Relaxed structures from a DFT study of the aqueous oxidation of the Si-H bond of SiH2(GeH3)-H (a cluster model of SiGe) by H2O2 with HF; 3 further explicit waters, its parts already together

They can include metastable forms and fragments. Learned potentials proposed many of the starting structures.

The reactants' complex (1 F, 1 Ge, 15 H, 5 O and 1 Si atoms, singlet), relaxed in B3LYP-D4 in a continuum of water:
23
pbc="F F F"
Ge 1.183 -0.988 1.568
Si 0.408 -2.796 0.212
H 1.526 -3.376 -0.575
O -0.907 0.57 -1.78
O -0.655 1.976 -1.966
F -1.987 2.082 1.893
O 0.263 2.74 0.442
O 1.532 -0.44 -2.21
O -2.479 0.262 0.391
H 2.202 -1.499 2.607
H 1.883 0.096 0.721
H 0.016 -0.325 2.325
H -0.657 -2.346 -0.72
H -0.154 -3.862 1.085
H -0.318 2.265 -1.069
H 1.933 -0.043 -3
H -2.204 1.295 1.275
H -0.476 2.573 1.064
H 0.952 2.109 0.705
H 2.11 -0.171 -1.478
H -0.008 0.157 -1.925
H -2.308 -0.593 0.817
H -1.855 0.313 -0.382

The products' complex (1 F, 1 Ge, 15 H, 5 O and 1 Si atoms, singlet), relaxed in B3LYP-D4 in a continuum of water:
23
pbc="F F F"
Ge -2.507 0.008 -0.675
Si -1.281 -1.521 0.696
H 0.358 -1.569 -0.917
O 1.89 1.584 0.532
O 0.198 -1.879 0.023
F 1.456 1.54 -1.794
O -0.38 2.197 1.882
O 2.432 -0.932 1.288
O 0.618 -0.938 -2.42
H -2.718 -0.567 -2.092
H -1.768 1.355 -0.815
H -3.895 0.284 -0.058
H -1.038 -0.942 2.043
H -2.058 -2.776 0.878
H 1.058 1.807 1.03
H -0.607 1.474 2.487
H 1.644 1.561 -0.733
H -1.11 2.212 1.241
H 3.224 -1.311 0.878
H 1.669 -1.374 0.841
H 2.144 0.663 0.825
H 0.899 -0.008 -2.255
H -0.23 -0.867 -2.886

An intermediate (1 F, 1 Ge, 15 H, 5 O and 1 Si atoms, singlet), relaxed in B3LYP-D4 in a continuum of water:
23
pbc="F F F"
Ge -4.155 0.76 1.196
Si -1.89 0.54 0.197
H -1.421 1.893 0.617
O -0.013 0.584 -0.528
O 0.361 -0.664 -1.192
F 3.827 0.941 -0.508
O 2.081 0.656 1.088
O 1.255 -2.065 0.777
O 2.358 -0.066 -2.506
H -4.195 0.992 2.743
H -5.096 -0.476 1.008
H -5.024 1.941 0.651
H -2.366 0.297 -1.19
H -1.508 -0.666 0.98
H 2.051 -0.297 1.306
H 1.225 -0.4 -1.798
H 1.803 -2.83 0.537
H 3.074 0.82 0.226
H 1.247 0.772 0.538
H 0.546 -2.419 1.34
H 0.698 -1.281 -0.441
H 2.98 0.357 -1.864
H 2.161 0.61 -3.176
